Simulation summary

We ran LC-ωPBE-D3(BJ)/SMD//B3LYP-D4 on the reaction SiF3-OHf(OH)3 + HF + H3O⁺ (aqueous Si–O cleavage, Hf silicate cluster model) (3 additional explicit water molecules, 1 M preassociated etchant, associative pathway) (remark: this method missed its lab check; includes the metal's uptake of water; the metal may hold too few waters; forms with a further bridge, which can be much lower, were left out) and found that its Gibbs energy of the third intermediate relative to the separated reactants (adduct, 25 °C) is -79.4 kJ/mol, its Gibbs energy of the fourth transition state relative to the separated reactants (Si-O breaks and H transfer, 25 °C) is -46.7 kJ/mol and its Gibbs energy of the product complex relative to the separated reactants (25 °C) is -67.8 kJ/mol. When HF2⁻/NH4⁺ attack on the Si–O bond of Si(NH2)3–OSiH3 (SiON cluster model) in water (3 additional explicit water molecules, 1 M preassociated etchant, associative pathway) is calculated with ωB97M-V/C-PCM//B3LYP-D4 (remark: this method missed its lab check), the Gibbs energy of the third intermediate relative to the separated reactants (adduct, 25 °C) is -28.5 kJ/mol, the Gibbs energy of the fourth transition state relative to the separated reactants (Si-O breaks and H transfer, 25 °C) is 22.6 kJ/mol and the Gibbs energy of the product complex relative to the separated reactants (25 °C) is -23.5 kJ/mol. We ran r²SCAN-D4/SMD//B3LYP-D4 on the aqueous cleavage of the Si-N bond of Si(NH2)3-NH2 (a cluster model of silicon nitride) by F⁻ (3 further explicit waters, etchant at 1 mol/L, associative path) (remark: this method missed its lab check) and found that its Gibbs energy of the third intermediate relative to the separated reactants (adduct, 25 °C) is 28.1 kJ/mol. When the Si(NHSiH3)(NH2)2-NHSiH3 + 2 HF reaction in water (Si–N cleavage, silicon nitride cluster model) (3 additional explicit water molecules, 1 M preassociated etchant, associative pathway) is calculated with ωB97M-V/SMD//B3LYP-D4 (remark: this method missed its lab check), the Gibbs energy of the third intermediate relative to the separated reactants (adduct, 25 °C) is -97.4 kJ/mol, the Gibbs energy of the fourth transition state relative to the separated reactants (H transfer, 25 °C) is -57.8 kJ/mol, the Gibbs energy of the fourth intermediate relative to the separated reactants (adduct, 25 °C) is -57.9 kJ/mol, the Gibbs energy of the fifth transition state relative to the separated reactants (H transfer, 25 °C) is -57.3 kJ/mol, the Gibbs energy of the fifth intermediate relative to the separated reactants (adduct, 25 °C) is -65.9 kJ/mol and the Gibbs energy of the sixth transition state relative to the separated reactants (Si-N breaks, 25 °C) is -52.4 kJ/mol. When Zr–O bond cleavage in the zirconium silicate cluster model Zr(OH)3–OSi(OH)3 by aqueous H2O2 with the reagent's O–O bond left intact (3 additional explicit waters, etchant concentration 1 mol/L, via initial coordination of the entering group to the metal) is calculated with ωB97M-V/SMD//B3LYP-D4 (remark: this method missed its lab check; includes the metal's uptake of water; the metal may hold too few waters; forms with a further bridge, which can be much lower, were left out), the Gibbs energy of the third intermediate relative to the separated reactants (with the bond whole and a new group other than water on the metal, 25 °C) is -57.2 kJ/mol, the Gibbs energy of the fourth transition state relative to the separated reactants (2 H transfers, 25 °C) is -11.7 kJ/mol, the Gibbs energy of the fourth intermediate relative to the separated reactants (with the bond whole and a new group other than water on the metal, 25 °C) is -20.3 kJ/mol, the Gibbs energy of the fifth transition state relative to the separated reactants (Zr-O breaks, 25 °C) is -0.3 kJ/mol and the Gibbs energy of the product complex relative to the separated reactants (25 °C) is -24.5 kJ/mol.